DFT results

Crystal, Symmetry, Functional, Remark, B4PAsSb2–B4PAsBi2 mixing energy (R3m endmembers as reference) [meV/atom]
AsB4BiPSb, #6, mBEEF, doubtful: it includes the strain energy of another functional's geometry, 2.347